At the r2SCAN level, a (010)-cut slab of FeCoNi (about 9 Å thick (on the ordered crystal's own axes), with Ru for the outermost Fe) shows a density of states within about 0.2 eV of the Fermi level of 1.060 states/eV per atom, a spin polarisation near the Fermi level of -60.51 % and a largest spin moment on one atom of 2.940 μB. According to LDA, LaRhGe₃ (I4mm) has a density of states within about 0.2 eV of the Fermi level of 0.340 states/eV per atom. According to PBEsol, the (001) surface of cobalt (Co) (Fd3̄m) (4.3 Å film) has a density of states within about 0.2 eV of the Fermi level of 1.365 states/eV per atom, a spin polarisation near the Fermi level of -74.95 % and a largest spin moment on one atom of 1.804 μB. According to PW91, Sr₂HfRuO₆ (I4/m) has a density of states within about 0.2 eV of the Fermi level of 0.263 states/eV per atom, a spin polarisation near the Fermi level of -98.27 % and a largest spin moment on one atom of 1.352 μB. At the PBE level, the (010) surface of WGeSi (Cmcm) (16.1 Å film) shows a density of states within about 0.2 eV of the Fermi level of 0.508 states/eV per atom. At the LDA level, CoNi₂Si₆ (P3̄m1) shows a density of states within about 0.2 eV of the Fermi level of 0.211 states/eV per atom. According to LDA, a (101̄0)-cut slab of ruthenium (Ru) (about 9 Å thick, with Pd for the outermost Ru) has a density of states within about 0.2 eV of the Fermi level of 1.219 states/eV per atom. According to PBEsol, manganese aluminum (MnAl) (P4/mmm) has a density of states within about 0.2 eV of the Fermi level of 0.539 states/eV per atom, a mean Fermi velocity of 4.625 10⁵ m/s, a spin polarisation near the Fermi level of -38.48 % and a largest spin moment on one atom of 2.228 μB. In the lab, MnAl (τ, P4/mmm) shows an ordered moment of 1.94 μB (for Mn). At the LDA level, the (112̄0) surface of L11 CoPt (R3̄m) (9.3 Å film) shows a density of states within about 0.2 eV of the Fermi level of 1.291 states/eV per atom, a spin polarisation near the Fermi level of -63.73 % and a largest spin moment on one atom of 1.988 μB. At the PBE level, the (110) surface of B2 cobalt aluminide (Pm3̄m) (10.1 Å film) shows a density of states within about 0.2 eV of the Fermi level of 0.626 states/eV per atom. At the PBE level, the (100) surface of CuSn₄AuBi₄ (C2) (13.2 Å film) shows a density of states within about 0.2 eV of the Fermi level of 0.453 states/eV per atom. According to PBEsol, the (100) surface of IrPdGe (P4/nmm) (7.7 Å film) has a density of states within about 0.2 eV of the Fermi level of 0.713 states/eV per atom. At the PBE level, the (111) surface of Mo (Im-3m) (6.4 Å film) shows a density of states within about 0.2 eV of the Fermi level of 1.096 states/eV per atom. At the LDA level, the (010) surface of Pt2Mo-type VNi₂ (Immm) (3.5 Å film) shows a density of states within about 0.2 eV of the Fermi level of 2.105 states/eV per atom. According to PBEsol, the (100) surface of Nb2CN (Imm2) (6.0 Å film) has a density of states within about 0.2 eV of the Fermi level of 0.644 states/eV per atom. According to PBE, a (001) film of NiSi (about 8 Å thick) has a density of states within about 0.2 eV of the Fermi level of 0.476 states/eV per atom.